Calculated properties

Formula, Symmetry, Case, Method, Calculated energy band gap [eV], experiment
SiH2Br2, C2/c, -, GW (G0W0 from HSE06), 7.87, -
ordered In0.5Ga0.5As, P3m1, at the lattice parameters of InGaP2, DFT (r2SCAN), 0.57, "In0.5Ga0.5As (alloy, F-43m): band gap = 0.72 eV (polycrystal, 300 K, direct, n = 5e16 to 2.5e18 cm-3, photoconductivity)"
B2O3-I, -, under uniaxial strain of -3% in the [0001] direction, HSE06@PBE, 8.59, "unstrained B2O3 (α, hexagonal, P3121): band gap = 9.0 eV"
NaLaZr2O6, P4/mmm, -, DFT (PBEsol), 3.12, -
RbF, Fm-3m, at the lattice parameters of CsF, PBE0, 7.75, "unstrained RbF (rock salt, Fm-3m): band gap = 10.3 eV (mostly low-temperature values)"
LaScOTe2, P4/nmm, -, TASK, 0.25, -
POCl3, Pmn21, at 1.5 GPa, HSE06+D3, 6.44, -
ZrNb2N, P4/nmm, -, DFT (r2SCAN), 0.00, -
PdNb2Se6, C2/m, "biaxial ε∥ = -1.5%, (100) plane", PBEsol+DMFT, 0.00, -
UGeSe, I4/mmm, under uniaxial strain of +0.5% in the [001] direction, HISS, 0.00, -
MoFeIr2, P4/mmm, under uniaxial strain of -2.4% in the [001] direction, hybrid DFT (HSE06), 0.00, -
FeRh4AuGa2, P4/mmm, +3% biaxial strain in the (001) plane, hybrid DFT (HSE06), 0.00, -